Computed values

| Formula | Symmetry | Case | Theory | Remark | Result |
|---|---|---|---|---|---|
| magnesium hafnium oxide (Mg2HfO4) | Fd-3m, #227 | at 16 GPa | DD-PBE0 | - | calculated smallest direct gap 7.875 eV |
| Rb4AuICl2 | P2/m | - | WC | doubtful | electron effective mass 0.73 m_e |